First-principles data

* In5Al3B8O24 (space group R-3, no. 148), neutral oxygen monovacancy, O-rich growth conditions: DFT-r2SCAN energy of formation 5.5 eV
* CoAsS (space group P213), neutral S vacancy, S-rich: DFT-r2SCAN energy of formation 3.5 eV
* W11TaTi8N20 (space group Pm, no. 6), neutral nitrogen monovacancy, N-rich growth conditions: DFT-r2SCAN energy of formation 0.8 eV
* Mg2WMo5Se8 (space group P1), neutral Se vacancy, Se-rich: DFT-r2SCAN energy of formation 3.3 eV